Computed values

formula & space group & case & theory & result & experiment \\
\hline
IrPd2NiGe2 & P21/m & (010) surface, 5.7 Å film & r2SCAN meta-GGA & specific surface energy 1.7 J m⁻² & - \\
ScAgSn & P$\bar{6}$2m & - & r2SCAN+SOC & mean density of states in a window of roughly ±0.4 eV centred on E$_{F}$ 0.254 states/eV per atom & - \\
MnFeAl$_{2}$Sn$_{2}$ & P$\bar{4}$m2 & (001)-oriented surface, 17.9 Å thick film & DFT (PBE) & magnetic moment per atom 0.3 Bohr magnetons per atom & - \\
CoNiAl$_{2}$ & Imm2 & neutral vacant Co site (site 1 of 3), 24-atom simulation cell, with respect to the elemental phases & DFT (PBE) & E$_{f}$ 0.7 eV & - \\
CdHgSSe & R3m & (11-20) surface, 8.5 Å film & HSE03 & computed bandgap energy 1.7 eV & - \\
Ti$_{2}$WSi$_{6}$ & C2/m & - & DFT (PBEsol) & cell length a 8.687 angstrom; b-axis length 3.130 angstrom; lattice constant c 9.781 angstrom; density 6.033 g/cc; mean distance to the closest neighbouring atom 2.614 angstrom; ∠(a, c) of the conventional cell 112.0 deg & - \\
Ta & Im$\bar{3}$m & - & DFT (PBEsol) & mean density of states in a window of roughly ±0.2 eV centred on E$_{F}$ 1.309 states/eV per atom; mean Fermi speed 6.095 10⁵ m/s & - \\
K$_{2}$Sb$_{2}$HfS$_{6}$ & P$\bar{3}$ & (10$\bar{1}$0)-oriented surface, 11.7 Å thick film & DFT (PBEsol) & VBM depth below vacuum 4.1 eV & - \\
Cu$_{2}$Al$_{3}$ & P$\bar{3}$m1 & - & DFT (PBE) & atomic volume 15 Å^3/atom & - \\
Bi$_{2}$GeO$_{5}$ & Cmc2$_{1}$ & neutral vacant Bi site, 32-atom simulation cell, with respect to the elemental phases & r2SCAN meta-GGA & E$_{f}$ 7.3 eV & - \\
ZB GaAs & - & (110)-oriented surface, 8.0 Å thick film & WC & specific surface energy 0.7 J m⁻² & surface energy = 0.86 J/m² (zinc-blende, (110) face) \\
CsK$_{5}$Cl$_{6}$ & C2/m & Te substitutional on Cl (next to 6 K), with 5.56% tellurium & DFT (PBE) & cell length a 15.38 angstrom; b-axis length 4.627 angstrom; lattice constant c 13.09 angstrom; mean dopant–neighbour distance over the 6 closest atoms 3.428 angstrom; lattice volume change on a per-atom basis 2.561 % & - \\